Simulation summary

Calculations on an iridium interstitial defect in baddeleyite-type HfO2 (net spin 1 μB at charge 0 and 0 μB at charge -1, in a metastable form at charge 0) with HISS (remark: one charge is never the lowest (negative U); such values missed their lab check) yield a vertical emission energy if radiative (electron capture at charge 0) of 1.21 eV and a vertical photoionization energy (electron release from charge -1) of 3.53 eV.